Calculated properties

1. AlI2 adsorbed on Al-terminated NiAl(100): rev-vdW-DF2 (remark: an adsorbate has partly split; some starts fell apart, so it may be short-lived) work function change on adsorption (one adsorbate per 1.0 nm²) 0.15 eV, highest harmonic wavenumber of the adsorbate 245 cm-1
2. B₂H₆ on clean Al(111), intact molecule, surface coverage 0.91 nm^-2: r2SCAN+rVV10 work function change on adsorption -0.04 eV
3. Ru(Me-amd)2(CO)2 adsorbed on Ru(0001) precovered with 5.0 H per nm², 1.59 nm² cell, Me-amd: N,N'-dimethylacetamidinate: rev-vdW-DF2 (remark: the search may have missed a lower arrangement of the layer) work function change on adsorption -1.19 eV
4. Ti(CH3)Cl3 adsorbed on Al-terminated γ-TiAl(110) precovered with 19.0 Ti per nm², 1.37 nm² cell: rev-vdW-DF2 (remark: the surface itself rearranges; the layer rearranges into a lower form than its reference; an adsorbed state may be short-lived; it may split as it lands) work function change on adsorption 0.12 eV, highest harmonic wavenumber of the adsorbate 2857 cm-1